Calculated properties

At the MACE-MPA-0 (machine-learned potential) level, Ag2Se2SnTe (Cmc21) (under 1.5 GPa pressure) shows a cell volume per atom of 29 Å3/atom.